formula & symmetry & case & method & result \\
\hline
monoclinic Cu$_2$CdZnO$_4$ & Cm & - & PBE & mean atomic volume 13.1 Å3/atom \\
monoclinic TaWN$_2$ & Cm & -1.6% biaxial strain in the (001) plane & MACE-MPA-0 (machine-learned potential) & mean atomic volume 11.8 Å3/atom \\
orthorhombic AgGaMnO$_4$ & Cmcm & - & PBE+U & enthalpy of formation -1.49 eV atom⁻¹ \\
ZrCoBi & F-43m & -1% uniaxial strain along [001] & PBEsol & mean atomic volume 19.2 Å3/atom \\